First-principles data

compound & symmetry & system & method & result \\
\hline
NaLiCl2 & R-3m & (11-20) surface, 11.3 Å film & r2SCAN & E_vac − E_CBM 1.22 eV \\
WMoCuAl5 & Cmmm & neutral N interstitial, 32-atom supercell, +1.5% in-plane biaxial strain, (110)-oriented in the ordered crystal's frame, pure-element reservoirs & PBE & defect formation enthalpy ΔHf 0.56 eV \\
MgCdTe2 & I-42d & - & MACE-MPA-0 (machine-learned potential) & ΔHf -0.69 eV per atom \\
Ge & P43212 & (001) surface, 8.9 Å film, hydrogen-capped & PBE+rVV10L & ionisation energy 5.14 eV \\